With rigid-ion Morse (force field), we obtain for Mg₅O₆Zn (#12) (+1.2% biaxial strain in the (001) plane) an E_strain of 2.706 meV per atom and an average in-plane stress (σ_xx + σ_yy)/2 (tensile > 0) of 3.713 GPa.

Calculations on GeN₈Si₄Zr (#82) (+0.8% biaxial strain in the (001) plane) with MACE-MPA-0 (machine-learned potential) yield an E_strain of 0.661 meV per atom and an average in-plane stress (σ_xx + σ_yy)/2 (tensile > 0) of 1.131 GPa.

Calculations on N₄NbTi₂V (#12) (+3.6% biaxial strain in the (001) plane) with GFN1-xTB (tight binding) yield an E_strain of 29.16 meV per atom and an average in-plane stress (σ_xx + σ_yy)/2 (tensile > 0) of 13.85 GPa.

With PBE, we obtain for HgZnTe2 (P-4m2) (+3% biaxial strain in the (110) plane) an E_strain of 7.541 meV per atom and an average in-plane stress (σ_xx + σ_yy)/2 (tensile > 0) of 1.244 GPa.

Calculations on cubic caesium lead bromide (#221) (+3% shear strain between [110] and [001]) with CHGNet 0.3.0+D3(BJ) (machine-learned potential) yield an E_strain of 0.111 meV per atom and a shearing stress (τ) of 0.031 GPa.

With LDA, we obtain for Ag₇Cd (#65) (+1% biaxial strain in the (010) plane) (remark: doubtful) an E_strain of 1.205 meV per atom.

Calculations on GePb₂Se₃ (#164) (+2.4% shear strain between [0001] and [1-100]) with PET-OMAD-S (machine-learned potential) yield an E_strain of 2.065 meV per atom and a shearing stress (τ) of 1.044 GPa.

Calculations on CoFe₅Ni₄ (#10) (+1% biaxial strain in the (001) plane) with PET-OMat-S (machine-learned potential) yield an E_strain of 2.434 meV per atom and an average in-plane stress (σ_xx + σ_yy)/2 (tensile > 0) of 3.371 GPa.

Calculations on high quartz (silicon(IV) oxide) (+1% biaxial strain in the (11-20) plane) with PET-OMat-S (machine-learned potential) yield an E_strain of 1.845 meV per atom and an average in-plane stress (σ_xx + σ_yy)/2 (tensile > 0) of 2.100 GPa.

Calculations on BeSiZr (#194) (-3% biaxial strain in the (11-20) plane) with PET-MAD-S 1.6 (machine-learned potential) yield an E_strain of 24.97 meV per atom and an average in-plane stress (σ_xx + σ_yy)/2 (tensile > 0) of -9.796 GPa.

With rev-vdW-DF2, we obtain for Ge₂SbScTe₅ (#156) (-2.4% biaxial strain in the (0001) plane) an E_strain of 9.192 meV per atom and an average in-plane stress (σ_xx + σ_yy)/2 (tensile > 0) of -2.137 GPa.

With PET-MAD-S 1.6 (machine-learned potential), we obtain for SrAl4 (I4/mmm) (+1.6% biaxial strain in the (100) plane, other dimensions held) an E_strain of 4.422 meV per atom and an average in-plane stress (σ_xx + σ_yy)/2 (tensile > 0) of 1.956 GPa.

With MACE-MPA-0 (machine-learned potential), we obtain for Co₄CrTi (#216) (-2.25% biaxial strain in the (001) plane, other dimensions held) an E_strain of 16.64 meV per atom and an average in-plane stress (σ_xx + σ_yy)/2 (tensile > 0) of -10.23 GPa.

With CHGNet 0.3.0 (machine-learned potential), we obtain for Ba2Bi2O5 (P21/c) (+2.4% biaxial strain in the (001) plane) an E_strain of 4.557 meV per atom and an average in-plane stress (σ_xx + σ_yy)/2 (tensile > 0) of 1.479 GPa.

With SevenNet-l3i5 (machine-learned potential), we obtain for B31 nickel monosilicide (+2.4% biaxial strain in the (001) plane) an E_strain of 8.381 meV per atom and an average in-plane stress (σ_xx + σ_yy)/2 (tensile > 0) of 4.425 GPa.

With PBEsol, we obtain for rutile germanium(IV) oxide (+1.2% biaxial strain in the (001) plane) an E_strain of 2.593 meV per atom and an average in-plane stress (σ_xx + σ_yy)/2 (tensile > 0) of 4.014 GPa.